r2SCAN meta-GGA run on MoRe8 (I4/mmm) finished: mass density = 19.62 g/cc, average nearest-neighbor distance ⟨d_NN⟩ = 2.683 angstrom, lattice parameter a = 9.311 angstrom, length of lattice vector c = 3.096 angstrom, average distance from the Re site to its 14 nearest neighbors = 2.864 angstrom
r2SCAN meta-GGA run on Pd₄TaMg₃ (P4/mmm, #123) finished: mass density = 8.968 g/cc, average nearest-neighbor distance ⟨d_NN⟩ = 2.748 angstrom, lattice parameter a = 2.956 angstrom, length of lattice vector c = 14.40 angstrom, average distance from the Ta site to its 14 nearest neighbors = 2.979 angstrom
DFT (PBEsol) run on InYSe₂ (R-3m, #166) finished: mass density = 5.529 g/cc, average nearest-neighbor distance ⟨d_NN⟩ = 2.938 angstrom, lattice parameter a = 4.062 angstrom, length of lattice vector c = 22.80 angstrom, average distance from the Y site to its 6 nearest neighbors = 2.849 angstrom
r2SCAN meta-GGA run on GaB₂NSb₂ (P3m1, #156) finished: mass density = 5.947 g/cc, average nearest-neighbor distance ⟨d_NN⟩ = 1.988 angstrom, lattice parameter a = 3.573 angstrom, length of lattice vector c = 8.813 angstrom, mean radius of the first coordination shell around the antimony site = 2.242 angstrom
r2SCAN meta-GGA run on AlKTe₂ (C2/c, #15) finished: mass density = 3.581 g/cc, average nearest-neighbor distance ⟨d_NN⟩ = 2.856 angstrom, lattice parameter a = 9.096 angstrom, cell parameter along the b axis = 11.46 angstrom, length of lattice vector c = 6.747 angstrom, ∠(a, c) of the conventional cell = 122.0 degrees
r2SCAN meta-GGA run on Bi₃Ni₄In₄Sb (P-43m, #215) finished: mass density = 9.370 g/cc, average nearest-neighbor distance ⟨d_NN⟩ = 2.715 angstrom, lattice parameter a = 6.347 angstrom, average distance from Sb to its 4 nearest neighbors = 2.646 angstrom, average distance from Bi to its 4 nearest neighbors = 2.784 angstrom
r2SCAN meta-GGA run on CaSrBa₂Se₄ (P2/m, #10) finished: mass density = 4.591 g/cc, average nearest-neighbor distance ⟨d_NN⟩ = 3.136 angstrom, lattice parameter a = 7.805 angstrom, cell parameter along the b axis = 4.508 angstrom, length of lattice vector c = 7.829 angstrom, ∠(a, c) of the conventional cell = 109.4 degrees
r2SCAN meta-GGA run on Sn₂Zn₄CdMg₅ (I4/mmm, #139) finished: mass density = 5.186 g/cc, average nearest-neighbor distance ⟨d_NN⟩ = 2.889 angstrom, lattice parameter a = 4.372 angstrom, length of lattice vector c = 24.55 angstrom, average distance from Mg to its 8 nearest neighbors = 2.953 angstrom, average distance from Cd to its 8 nearest neighbors = 2.895 angstrom
r2SCAN meta-GGA run on MgZnSi2P4 (I-4) finished: mass density = 2.813 g/cc, average nearest-neighbor distance ⟨d_NN⟩ = 2.302 angstrom, lattice parameter a = 5.526 angstrom, length of lattice vector c = 10.43 angstrom, average distance from the Mg site to its 4 nearest neighbors = 2.498 angstrom
DFT (PBEsol) run on AlLiIrZr (F-43m, #216) finished: mass density = 8.579 g/cc, average nearest-neighbor distance ⟨d_NN⟩ = 2.712 angstrom, lattice parameter a = 6.263 angstrom, average distance from the Li site to its 8 nearest neighbors = 2.712 angstrom
r2SCAN meta-GGA run on Ga₂Al₂As₃Sb (Amm2, #38) finished: mass density = 4.600 g/cc, average nearest-neighbor distance ⟨d_NN⟩ = 2.482 angstrom, lattice parameter a = 4.099 angstrom, cell parameter along the b axis = 8.204 angstrom, length of lattice vector c = 11.59 angstrom, average distance from Al to its 4 nearest neighbors = 2.512 angstrom
HSE06 hybrid DFT run on Cd2Mg3ZnS2Se4 (P1) finished: mass density = 4.045 g/cc, average nearest-neighbor distance ⟨d_NN⟩ = 2.468 angstrom, lattice parameter a = 7.188 angstrom, cell parameter along the b axis = 7.197 angstrom, length of lattice vector c = 7.207 angstrom, average distance from Zn to its 4 nearest neighbors = 2.456 angstrom